DFT results

homogeneous gas-phase protolytic reaction between ZrF4 and HCOOH producing Zr(HCOO)F3 and HF by PW6B95-D3(BJ)//ωB97X-D3(BJ) (remark: the same calculation in ωB97M-V missed its lab check on activation energies; the saddle lies below the separated products) -> enthalpy barrier at 298 K with respect to the free reactants on the singlet potential energy surface -7.7 kJ/mol
diamond cubic elemental silicon (Fd-3m, #227), Rh_Si, charge 0, spin 1/2, about C3v symmetry, nucleus: Si with 1 Rh at 2.30 Å and 3 Si at 2.35 to 2.39 Å, 3.9 Å from the atom with the most spin, mean of 3 alike by HSE06 (remark: sensitive to the k-mesh; the isotropic part lacks core polarization) -> A_iso(²⁹Si) -4.10 MHz, A_dip(²⁹Si) (A∥ = A_iso + 2A_dip) -2.62 MHz
H_i defect in amorphous In-Ga-Zn oxide, cation ratio In:Ga:Zn = 4:2:3, 168-atom sample no. 4, Fermi level at the conduction band minimum, against ½H2 by DD-PBE0 (remark: a learned potential made the glass; the activation energy is too high, to judge by measurements) -> formation energy of the most stable site plus percolation barrier for migration, charge +1 0.61 eV
SiGe (F-43m) with Sb on 1.56% of the Si sites (3.7×10²⁰ cm⁻³), ordered alloy, periodic array of neutral dopants, at the undoped r2SCAN lattice, no spin-orbit coupling by HSE06 on r²SCAN geometries (remark: not checked against measurements) -> Fermi energy measured from the bottom of the conduction band 0.153 eV
BF3(ads) → BF2(ads) + F(ads) on the Ir(111) surface by harmonic transition-state theory on r²SCAN+rVV10//rev-vdW-DF2 (remark: the same calculation in rev-vdW-DF2 missed its lab check on barriers) -> log₁₀ of the forward rate constant kf (s⁻¹) at 200 °C 4.2, log₁₀ of the forward rate constant kf (s⁻¹) at 300 °C 5.4, log₁₀ of the forward rate constant kf (s⁻¹) at 400 °C 6.3, lg(k_rev/s⁻¹) at 300 °C, site-normalised, unit coverages 12.3, log10 of the reactive sticking probability at 300 °C -6.6
a 5-layer stack of BN in Ab Bc Ca Ac Ba stacking, sites lettered from the bottom, anions in capitals by r²SCAN+rVV10 (remark: not checked against measurements) -> CBM at M vs. vacuum (top surface) -1.375 eV, layer 1 contribution to the CBM (layers counted from the bottom) 3 %, layer 2 contribution to the CBM (layers counted from the bottom) 15 %, layer 3 contribution to the CBM (layers counted from the bottom) 40 %, layer 4 contribution to the CBM (layers counted from the bottom) 34 %, layer 5 contribution to the CBM (layers counted from the bottom) 8 %
gas-phase ligand exchange between Pt(CH3)2(CO)2 and AlCl3 to form Pt(CH3)Cl(CO)2 and Al(CH3)Cl2 by ωB97X-D3(BJ) -> activation entropy ΔS‡ at 298 K and 1 bar for the singlet pathway from isolated reactants -189.8 J/(mol K), vibrational zero-point component of Δ‡H on the singlet PES referenced to the separated reactants 1.9 kJ/mol
a-Ta2O5 with a surface OH coverage of 4.7 per nm², reaction MoOCl4 → MoOCl3* + Cl* (with one of the surface's O pulled off it and onto the Mo), 1.27 nm² cell by HSE06-D3(BJ)//r²SCAN+rVV10 (remark: r2SCAN+rVV10 missed its lab check on barriers; a lower path may exist; one patch of a glass that a learned potential made; the slab has a lower form) -> transition-state energy relative to the separated reactants -1.53 eV
first intermediate in the aqueous cleavage of the Si-O bond of Si(OH)3-OB(OH)2 (a cluster model of borosilicate glass) by water (helped by H3PO4), 3 further explicit waters, etchant at 1 mol/L, associative path; at this point: adduct by B3LYP-D4/C-PCM -> distance between the central Si and the leaving O 1.737 angstrom
decomposition of CH3OH* to CH3O* + H* over Mo(110) in the presence of coadsorbed cyclopentadienyl (Cp) at 2.3 nm⁻², 1.75 nm² cell by harmonic transition-state theory on r²SCAN+rVV10//rev-vdW-DF2 (remark: the same calculation in rev-vdW-DF2 missed its lab check on clean surfaces' barriers; the barrier may be too high, as the path starts above the reactants' lowest state) -> log₁₀ of the forward rate constant kf (s⁻¹) at 200 °C 10.4, log₁₀ of the forward rate constant kf (s⁻¹) at 300 °C 10.9, log₁₀ of the forward rate constant kf (s⁻¹) at 400 °C 11.2, lg(k_rev/s⁻¹) at 300 °C, site-normalised, unit coverages -4.4
reaction Cu(acac)2(g) + 2 [AlCl3]2(g) + 4 H2(g) → CuAl2(s) + 2 Al(acac)Cl2(g) + 8 HCl(g), acac: acetylacetonate by rev-vdW-DF2 (remark: this method missed its lab check, putting depositions too far uphill) -> reaction energy without zero-point or thermal corrections 4.37 eV, free energy change of the reaction at 200 °C, 1 bar of each gas 2.24 eV, free energy change of the reaction at 300 °C, 1 bar of each gas 1.80 eV, free energy change of the reaction at 400 °C, 1 bar of each gas 1.37 eV
an extra Co atom in amorphous HfSiO4, charge +1, Fermi level at mid-gap, mean over cells' lowest sites by DD-PBE0 on r²SCAN geometries (remark: not checked against measurements; a learned potential made the glass) -> dissolution energy with respect to a free Co atom -3.03 eV
PtAl (P2_13, #198), randomly located platinum vacancy defects (V_Pt), 6.2 per 100 lattice sites, or 12% of the Pt sites by PBEsol -> rms displacement u_rms of atoms from their lattice sites 0.07 angstrom, largest principal strain against the perfect crystal at equal volume (in any cell, uncertain by up to 2 points) 0.2 %
non-polar orthorhombic (Pbcn) HfO2 with La on 6.25% of the cation sites and compensating vacancies on 1.56% of the O sites, with the dopants filling adjacent cation planes in turn, normal to the polar phase's c axis, stress-free, Hf30La2O63 cell by r²SCAN+rVV10 -> mean net Bader charge of La 2.14 e, mean net Bader charge of Hf 2.73 e, mean net Bader charge of O -1.37 e
a-HfO2 with a surface OH coverage of 6.7 per nm², reaction O-H* + Hf(MeCp)2Me(OMe) → O-Hf(MeCp)2(OMe)* + CH4 (Hf(MeCp)2Me(OMe) = methoxo(methyl)bis(methylcyclopentadienyl)hafnium) at a full inhibitor layer of butanethiol (bound by BuSH + OH* → C4H9S* + H2O; 3.3 per nm²), 1.19 nm² cell by ωB97M-V//r²SCAN+rVV10 (remark: not checked against measurements; a surface atom is drawn up, over an unknown barrier; one patch of a glass that a learned potential made) -> reaction energy from the separated reactants to the adsorbed products -0.80 eV
Ta(CH3)2(ads) → Ta(CH3)(ads) + CH3(ads) on Al3Ta(110) with Al termination by harmonic transition-state theory on r²SCAN+rVV10//rev-vdW-DF2 (remark: the same calculation in rev-vdW-DF2 missed its lab check on barriers; the saddle has no imaginary mode on a rigid slab) -> log₁₀ of the forward rate constant kf (s⁻¹) at 200 °C 3.4, log₁₀ of the forward rate constant kf (s⁻¹) at 300 °C 5.0, log₁₀ of the forward rate constant kf (s⁻¹) at 400 °C 6.1, lg(k_rev/s⁻¹) at 300 °C, site-normalised, unit coverages 10.2